r2SCAN+rVV10 run on C5H4BrCl2CuN in C2/c finished: C 2p orbital occupancy per atom = 2.8, centre of gravity of the occupied C 2p states with respect to the top of the valence band = -5.26 eV, Br 4p orbital occupancy per atom = 5.0, centre of gravity of the occupied Br 4p states with respect to the top of the valence band = -2.60 eV, Cl 3p orbital occupancy per atom = 5.6, centre of gravity of the occupied Cl 3p states with respect to the top of the valence band = -2.15 eV
DFT-r2SCAN run on Sn4AlAg3Ba2 in P-4m2 finished: Ba 5p orbital occupancy per atom = 6.0, band center ε_5p − EF of occupied Ba states = -13.76 eV, Ag 4d orbital occupancy per atom = 9.8, band center ε_4d − EF of occupied Ag states = -5.05 eV, Al 3p orbital occupancy per atom = 2.2, band center ε_3p − EF of occupied Al states = -3.58 eV
DFT-r2SCAN run on CuBaKH4 in P21/m finished: H 1s orbital occupancy per atom = 1.5, centre of gravity of the occupied H 1s states with respect to the top of the valence band = -2.68 eV
DFT-r2SCAN run on Ir4LaBaGe4 in P4/mmm finished: Ba 5p orbital occupancy per atom = 6.0, band center ε_5p − EF of occupied Ba states = -13.63 eV, La 5d orbital occupancy per atom = 2.1, band center ε_5d − EF of occupied La states = -3.32 eV, La 4f orbital occupancy per atom = 0.2, band center ε_4f − EF of occupied La states = -2.48 eV
DFT-r2SCAN run on AgCu3Ba4 in Pmm2 finished: Ba 5p orbital occupancy per atom = 6.0, band center ε_5p − EF of occupied Ba states = -14.40 eV, Cu 3d orbital occupancy per atom = 9.9, band center ε_3d − EF of occupied Cu states = -2.81 eV, Ag 4d orbital occupancy per atom = 9.9, band center ε_4d − EF of occupied Ag states = -5.14 eV
DFT-r2SCAN run on Ga9Pt2Er3 in Immm finished: Ga 4p orbital occupancy per atom = 2.2, band center ε_4p − EF of occupied Ga states = -3.81 eV
r2SCAN+rVV10 run on C2H14F4O5SZr in P-1 finished: Zr 4d orbital occupancy per atom = 1.6, centre of gravity of the occupied Zr 4d states with respect to the top of the valence band = -4.34 eV, H 1s orbital occupancy per atom = 0.5, centre of gravity of the occupied H 1s states with respect to the top of the valence band = -5.71 eV, C 2p orbital occupancy per atom = 3.4, centre of gravity of the occupied C 2p states with respect to the top of the valence band = -4.45 eV
r2SCAN+rVV10 run on Bi2Au3Sb2 in C2/m finished: Au 5d orbital occupancy per atom = 9.6, band center ε_5d − EF of occupied Au states = -5.13 eV, Bi 6s orbital occupancy per atom = 1.9, band center ε_6s − EF of occupied Bi states = -11.11 eV, Bi 6p orbital occupancy per atom = 3.2, band center ε_6p − EF of occupied Bi states = -3.19 eV
DFT-r2SCAN run on Mn22GeC6 in P-1 finished: Mn 3d orbital occupancy per atom = 5.7, band center ε_3d − EF of occupied Mn states = -2.91 eV, Ge 4s orbital occupancy per atom = 1.5, band center ε_4s − EF of occupied Ge states = -9.92 eV, Ge 4p orbital occupancy per atom = 3.4, band center ε_4p − EF of occupied Ge states = -4.30 eV
DFT-r2SCAN run on AlAg2Pd8 in C2/m finished: Pd 4d orbital occupancy per atom = 9.4, band center ε_4d − EF of occupied Pd states = -2.45 eV, Ag 4d orbital occupancy per atom = 9.8, band center ε_4d − EF of occupied Ag states = -4.30 eV, Al 3p orbital occupancy per atom = 1.9, band center ε_3p − EF of occupied Al states = -3.88 eV
DFT-r2SCAN run on Fe2CrV6 in P-3m1 finished: V 3d orbital occupancy per atom = 4.0, band center ε_3d − EF of occupied V states = -1.62 eV, Cr 3d orbital occupancy per atom = 5.2, band center ε_3d − EF of occupied Cr states = -1.67 eV, Fe 3d orbital occupancy per atom = 6.8, band center ε_3d − EF of occupied Fe states = -2.47 eV
DFT-r2SCAN run on GaTiRh2 in Fm-3m finished: Ga 4p orbital occupancy per atom = 2.4, band center ε_4p − EF of occupied Ga states = -4.30 eV
DFT-r2SCAN run on Ca4Ag5Sn3 in Cm finished: Ag 4d orbital occupancy per atom = 9.9, band center ε_4d − EF of occupied Ag states = -5.11 eV, Sn 5s orbital occupancy per atom = 1.6, band center ε_5s − EF of occupied Sn states = -7.54 eV, Sn 5p orbital occupancy per atom = 3.7, band center ε_5p − EF of occupied Sn states = -2.37 eV
DFT-r2SCAN run on Sr3Rh7Zn2 in R-3m finished: Rh 4d orbital occupancy per atom = 8.5, band center ε_4d − EF of occupied Rh states = -1.95 eV, Zn 3d orbital occupancy per atom = 10, band center ε_3d − EF of occupied Zn states = -6.95 eV
r2SCAN+rVV10 run on SnCaS2F in P4/nmm finished: Sn 5s orbital occupancy per atom = 1.5, band center ε_5s − EF of occupied Sn states = -6.91 eV, Sn 5p orbital occupancy per atom = 1.4, band center ε_5p − EF of occupied Sn states = -3.79 eV, S 3p orbital occupancy per atom = 4.8, band center ε_3p − EF of occupied S states = -2.84 eV
DFT-r2SCAN run on Rh2AgGa2 in P4/mbm finished: Rh 4d orbital occupancy per atom = 8.5, band center ε_4d − EF of occupied Rh states = -2.36 eV, Ag 4d orbital occupancy per atom = 9.8, band center ε_4d − EF of occupied Ag states = -4.72 eV, Ga 4s orbital occupancy per atom = 1.1, band center ε_4s − EF of occupied Ga states = -7.32 eV
DFT-r2SCAN run on Pd2YSb2 in P4/nmm finished: Sb 5p orbital occupancy per atom = 3.5, band center ε_5p − EF of occupied Sb states = -3.81 eV
DFT-r2SCAN run on ZrCdAc2O6 in P21/c finished: Zr 4d orbital occupancy per atom = 1.7, centre of gravity of the occupied Zr 4d states with respect to the top of the valence band = -2.68 eV, O 2p orbital occupancy per atom = 4.9, centre of gravity of the occupied O 2p states with respect to the top of the valence band = -1.73 eV
DFT-r2SCAN run on cubic ZrC finished: Zr 4d orbital occupancy per atom = 2.7, C 2p orbital occupancy per atom = 3.3, band center ε_2p − EF of occupied C states = -2.57 eV
r2SCAN+rVV10 run on Np2PaRb3Te6 in C2/m finished: Rb 4p orbital occupancy per atom = 6.0, band center ε_4p − EF of occupied Rb states = -12.72 eV, Pa 6d orbital occupancy per atom = 2.3, Pa 5f orbital occupancy per atom = 2.0, band center ε_5f − EF of occupied Pa states = -0.79 eV, Np 6d orbital occupancy per atom = 2.0
DFT-r2SCAN run on SnIrRhZr in I-4m2 finished: Zr 4d orbital occupancy per atom = 3.0, band center ε_4d − EF of occupied Zr states = -3.51 eV, Rh 4d orbital occupancy per atom = 8.4, band center ε_4d − EF of occupied Rh states = -3.13 eV, Ir 5d orbital occupancy per atom = 8.1, band center ε_5d − EF of occupied Ir states = -3.39 eV
DFT-r2SCAN run on W7V in R-3m finished: V 3d orbital occupancy per atom = 3.9, band center ε_3d − EF of occupied V states = -1.91 eV, W 5d orbital occupancy per atom = 4.9, band center ε_5d − EF of occupied W states = -3.01 eV
r2SCAN+rVV10 run on C2H3CuN4S in P21/c finished: H 1s orbital occupancy per atom = 0.6, centre of gravity of the occupied H 1s states with respect to the top of the valence band = -6.30 eV, S 3p orbital occupancy per atom = 3.8, centre of gravity of the occupied S 3p states with respect to the top of the valence band = -4.75 eV
r2SCAN+rVV10 run on C14H6Cl2CuN2O8 in P-1 finished: N 2p orbital occupancy per atom = 1.8, centre of gravity of the occupied N 2p states with respect to the top of the valence band = -8.07 eV, H 1s orbital occupancy per atom = 0.7, centre of gravity of the occupied H 1s states with respect to the top of the valence band = -6.02 eV, Cl 3p orbital occupancy per atom = 5.0, centre of gravity of the occupied Cl 3p states with respect to the top of the valence band = -3.13 eV
r2SCAN+U run on CrCs3F6 in C2/m finished: Cs 5p orbital occupancy per atom = 5.9, centre of gravity of the occupied Cs 5p states with respect to the top of the valence band = -7.02 eV, Cr 3d orbital occupancy per atom = 3.9, centre of gravity of the occupied Cr 3d states with respect to the top of the valence band = -1.89 eV, F 2p orbital occupancy per atom = 5.7, centre of gravity of the occupied F 2p states with respect to the top of the valence band = -3.27 eV
DFT-r2SCAN run on YHf2Ru3 in P4/mmm finished: Y 4d orbital occupancy per atom = 2.1, band center ε_4d − EF of occupied Y states = -2.04 eV, Hf 5d orbital occupancy per atom = 2.8, band center ε_5d − EF of occupied Hf states = -2.58 eV, Ru 4d orbital occupancy per atom = 7.4, band center ε_4d − EF of occupied Ru states = -2.15 eV
DFT-r2SCAN run on SnAuLaCa in F-43m finished: La 5d orbital occupancy per atom = 2.2, band center ε_5d − EF of occupied La states = -2.61 eV, La 4f orbital occupancy per atom = 0.2, band center ε_4f − EF of occupied La states = -1.61 eV, Au 5d orbital occupancy per atom = 9.7, band center ε_5d − EF of occupied Au states = -4.57 eV
DFT-r2SCAN run on NbLaSr2O6 in P21/c finished: La 5d orbital occupancy per atom = 1.2, centre of gravity of the occupied La 5d states with respect to the top of the valence band = -2.13 eV, La 4f orbital occupancy per atom = 0.3, centre of gravity of the occupied La 4f states with respect to the top of the valence band = -1.09 eV, Nb 4d orbital occupancy per atom = 2.5, centre of gravity of the occupied Nb 4d states with respect to the top of the valence band = -3.07 eV
DFT-r2SCAN run on NaSi6 in Cmcm finished: Si 3p orbital occupancy per atom = 2.9, band center ε_3p − EF of occupied Si states = -4.71 eV
r2SCAN+U+rVV10 run on SnMnTlBr5 in C2/c finished: Tl 6s orbital occupancy per atom = 2.0, centre of gravity of the occupied Tl 6s states with respect to the top of the valence band = -4.16 eV, Tl 6p orbital occupancy per atom = 0.8, Mn 3d orbital occupancy per atom = 5.2, centre of gravity of the occupied Mn 3d states with respect to the top of the valence band = -3.83 eV, Sn 5s orbital occupancy per atom = 2.0
DFT-r2SCAN run on Dion–Jacobson Nb3Ca2KO10 in P21/m finished: K 3p orbital occupancy per atom = 6.0, centre of gravity of the occupied K 3p states with respect to the top of the valence band = -11.09 eV, Nb 4d orbital occupancy per atom = 2.6, centre of gravity of the occupied Nb 4d states with respect to the top of the valence band = -3.48 eV, O 2p orbital occupancy per atom = 5.0, centre of gravity of the occupied O 2p states with respect to the top of the valence band = -2.07 eV
DFT-r2SCAN run on RhPTe in Pbca finished: Rh 4d orbital occupancy per atom = 8.2, centre of gravity of the occupied Rh 4d states with respect to the top of the valence band = -3.06 eV, P 3p orbital occupancy per atom = 3.4, centre of gravity of the occupied P 3p states with respect to the top of the valence band = -3.81 eV, Te 5s orbital occupancy per atom = 1.8, centre of gravity of the occupied Te 5s states with respect to the top of the valence band = -11.88 eV